First-principles data

| Crystal | Theory | Remark | Migration barrier of the pair of substitutional Pd and a vacancy on Cu sites [eV] |
|---|---|---|---|
| Pd migration in bulk fcc Cu | DFT-r2SCAN | this method missed its lab check | 0.95 |